Within PBEsol, a 2-atom Ta cluster on bare GaN(10-10) (lowest form found, unreacted with the surface) (remark: the same calculation in r2SCAN+rVV10 missed its lab check; rests on an intact structure that is metastable against reacting with the surface) is found to have a per-atom dissociation energy of the supported cluster into isolated adatoms of -0.22 eV, an E_detach (one atom to an isolated adatom) of -0.44 eV, an excess energy per atom relative to the bulk metal of 2.62 eV and an average energy per atom needed to remove all atoms of the cluster from the surface to vacuum as free atoms of 6.32 eV. an adsorbed copper cluster of 4 atoms on clean TaC(100) (best structure from the search, no reaction with the substrate) was studied in r2SCAN+rVV10 (remark: this method missed its lab check), where its per-atom dissociation energy of the supported cluster into isolated adatoms equals 0.77 eV, its E_detach (one atom to an isolated adatom) equals 0.99 eV, its excess energy per atom relative to the bulk metal equals 0.82 eV, its average energy per atom needed to remove all atoms of the cluster from the surface to vacuum as free atoms equals 3.32 eV and its dissociation energy into adsorbed 2-atom and 2-atom clusters equals 0.79 eV. Within RPBE, Au_4 cluster on the clean Ta-terminated θ-TaN(0001) surface (best structure from the search, no reaction with the substrate) (remark: the same calculation in r2SCAN+rVV10 missed its lab check) is found to have a per-atom dissociation energy of the supported cluster into isolated adatoms of -0.13 eV, an E_detach (one atom to an isolated adatom) of -0.26 eV, an excess energy per atom relative to the bulk metal of -1.03 eV, an average energy per atom needed to remove all atoms of the cluster from the surface to vacuum as free atoms of 3.48 eV and a dissociation energy into adsorbed 2-atom and 2-atom clusters of -0.25 eV. a 5-atom Ru cluster on monolayer MoS2 (lowest form found, unreacted with the surface) was studied in PBEsol (remark: the same calculation in r2SCAN+rVV10 missed its lab check), where its per-atom dissociation energy of the supported cluster into isolated adatoms equals 1.32 eV, its E_detach (one atom to an isolated adatom) equals 1.47 eV, its excess energy per atom relative to the bulk metal equals 2.69 eV and its average energy per atom needed to remove all atoms of the cluster from the surface to vacuum as free atoms equals 5.08 eV. Within r2SCAN+rVV10, a 5-atom Pd cluster on hydroxylated α-Al2O3(0001), with 15.3 bridging OH per nm² (lowest form found, unreacted with the surface) (remark: this method missed its lab check) is found to have a per-atom dissociation energy of the supported cluster into isolated adatoms of 1.14 eV, an average energy per atom needed to remove all atoms of the cluster from the surface to vacuum as free atoms of 2.52 eV and a dissociation energy into adsorbed 3-atom and 2-atom clusters of 3.41 eV. a 2-atom Sb cluster on Si(111), with one H on each top Si atom (lowest form found, unreacted with the surface) was studied in PBEsol (remark: the same calculation in r2SCAN+rVV10 missed its lab check; rests on an intact structure that is metastable against reacting with the surface), where its per-atom dissociation energy of the supported cluster into isolated adatoms equals 1.68 eV, its E_detach (one atom to an isolated adatom) equals 3.35 eV and its average energy per atom needed to remove all atoms of the cluster from the surface to vacuum as free atoms equals 1.81 eV. Within RPBE, an adsorbed iridium cluster of 2 atoms on clean TiN(100) (best structure from the search, no reaction with the substrate) (remark: the same calculation in r2SCAN+rVV10 missed its lab check) is found to have a per-atom dissociation energy of the supported cluster into isolated adatoms of 0.42 eV, an E_detach (one atom to an isolated adatom) of 0.83 eV, an excess energy per atom relative to the bulk metal of 2.21 eV and an average energy per atom needed to remove all atoms of the cluster from the surface to vacuum as free atoms of 4.32 eV. Within rev-vdW-DF2, a cluster of 4 molybdenum atoms on the otherwise adsorbate-free (110) face of rutile TiO2 (best structure from the search, no reaction with the substrate) (remark: the same calculation in r2SCAN+rVV10 missed its lab check; depends on the slab's thickness) is found to have a per-atom dissociation energy of the supported cluster into isolated adatoms of 1.59 eV, an E_detach (one atom to an isolated adatom) of 2.52 eV, an excess energy per atom relative to the bulk metal of 2.13 eV, an average energy per atom needed to remove all atoms of the cluster from the surface to vacuum as free atoms of 4.63 eV and a dissociation energy into adsorbed 2-atom and 2-atom clusters of 2.72 eV. a 4-atom Sb cluster on bare AlN(10-10) (lowest form found, unreacted with the surface) was studied in rev-vdW-DF2 (remark: the same calculation in r2SCAN+rVV10 missed its lab check), where its per-atom dissociation energy of the supported cluster into isolated adatoms equals 0.93 eV, its E_detach (one atom to an isolated adatom) equals 1.55 eV, its average energy per atom needed to remove all atoms of the cluster from the surface to vacuum as free atoms equals 3.31 eV and its dissociation energy into adsorbed 2-atom and 2-atom clusters equals 0.66 eV. Within HSE06+D3(BJ)//r2SCAN+rVV10, Sn_6 on α-cristobalite SiO2(101) with 4.9 F/nm² (best structure from the search, no reaction with the substrate) (remark: the same calculation in r2SCAN+rVV10 missed its lab check) is found to have a per-atom dissociation energy of the supported cluster into isolated adatoms of 2.40 eV, an average energy per atom needed to remove all atoms of the cluster from the surface to vacuum as free atoms of 2.76 eV and a dissociation energy into adsorbed 4-atom and 2-atom clusters of 4.01 eV. a 5-atom Pt cluster on monolayer h-BN (lowest form found, unreacted with the surface) was studied in rev-vdW-DF2 (remark: the same calculation in r2SCAN+rVV10 missed its lab check), where its per-atom dissociation energy of the supported cluster into isolated adatoms equals 1.75 eV, its E_detach (one atom to an isolated adatom) equals 2.30 eV, its excess energy per atom relative to the bulk metal equals 2.35 eV and its dissociation energy into adsorbed 3-atom and 2-atom clusters equals 3.30 eV. adsorbed Ag cluster of size n = 6 on Mo(110) (best structure from the search, no reaction with the substrate) was studied in RPBE (remark: the same calculation in r2SCAN+rVV10 missed its lab check), where its per-atom dissociation energy of the supported cluster into isolated adatoms equals 0.06 eV, its E_detach (one atom to an isolated adatom) equals 0.11 eV, its excess energy per atom relative to the bulk metal equals -0.30 eV, its average energy per atom needed to remove all atoms of the cluster from the surface to vacuum as free atoms equals 2.32 eV, its dissociation energy into adsorbed 4-atom and 2-atom clusters equals 0.16 eV and its dissociation energy into adsorbed 3-atom and 3-atom clusters equals 0.20 eV.